With DFT-r2SCAN, we obtain for Be(OH)F (Ima2, #46) a ΔE_f of -2.44 eV/atom. With DFT-r2SCAN, we obtain for the yttrium chromium oxide YCr2O6 (P-31m, #162) a ΔE_f of -2.53 eV/atom. Calculations on KBaGdWO6 (F-43m, #216) with r2SCAN+rVV10 yield a ΔE_f of -3.00 eV/atom. Calculations on the sodium cadmium tin selenide Na2CdSnSe4 (I-4, #82) with r2SCAN+rVV10 yield a ΔE_f of -0.86 eV/atom. Calculations on MgMn6Ga4Sn2 (P6/mmm) with DFT-r2SCAN yield a ΔE_f of -0.14 eV/atom. Calculations on the potassium lanthanum selenide KLaSe2 (R-3m, #166) with DFT-PBE yield a ΔE_f of -1.83 eV/atom. Calculations on Fe3Cr2O7F7 (P-1, #2) with DFT-PBE yield a ΔE_f of -1.86 eV/atom. Calculations on NaV2O4 (P21/m) with DFT-r2SCAN yield a ΔE_f of -2.52 eV/atom. Calculations on the strontium actinium iron oxide Sr2Ac2Fe4O11 (P4/mmm, #123) with DFT-r2SCAN yield a ΔE_f of -2.56 eV/atom. With DFT-r2SCAN, we obtain for the cesium cadmium phosphide Cs4CdP2 (R-3m, #166) a ΔE_f of -0.47 eV/atom. With DFT-r2SCAN, we obtain for Li2MgGa (F-43m) a ΔE_f of -0.25 eV/atom. Calculations on the barium calcium manganese oxide Ba2Ca2Mn3O9 (P3, #143) with DFT-r2SCAN yield a ΔE_f of -2.65 eV/atom.